Crystal; Space group; Case; Functional; Formation energy [eV per atom]; experiment
P4S10; P-1; -; r2SCAN+D4; -0.21; formation enthalpy -186 kJ/mol for P2S5
Ba3Mn2RuO9; C2/m; -; r2SCAN+U; -2.39; -
Si2Se; Cmcm; -; r²SCAN; -0.21; -
SrRhGe2; Cmcm; -; r²SCAN; -0.70; -
YAlSe3; Pm; -; r2SCAN+rVV10; -1.57; -
potassium dithionate; P321; -; r²SCAN; -1.78; formation enthalpy -413.6 kcal/mol, or -1.794 eV/atom (trigonal)
VP2O7; P21; -; r2SCAN+U; -2.46; -
Cr5Si; Cmmm; -; r²SCAN; -0.06; -
Nd3CoGe2; Pnma; -; r²SCAN; -0.70; -
Pb3CdSe4; R-3m; -; r2SCAN+rVV10; -0.66; -
Tb2W2C3; C2/m; -; r²SCAN; -0.43; -
Ti2CAs; P63/mmc; no spin; r²SCAN; -1.01; -
V5B6; Cmmm; -; r²SCAN; -0.89; -
Zr2Ti3Ge4; Pnma; -; r²SCAN; -0.89; -
K3Mn2O8; R-3m; -; r2SCAN+U; -1.55; -
Sc3OsO; Cmcm; -; r²SCAN; -1.53; -
RbYMnWO6; P21; -; r2SCAN+U; -2.67; -
B19 MoRh; -; -; r²SCAN; -0.19; -
Ti4MoC5; C2/m; -; r²SCAN; -0.81; -
ordered In0.25Al0.75N; Cm; -; r²SCAN; -1.16; -
FeB-type LaCu; -; -; r²SCAN; -0.16; -
CuFeO3; R-3; -; HSE06; -1.01; -
Ba3Sb2P; P-62m; -; r²SCAN; -1.22; -
cubic perovskite barium zirconate; -; -; HSE06; -3.42; formation enthalpy -1779.5 kJ/mol (298 K)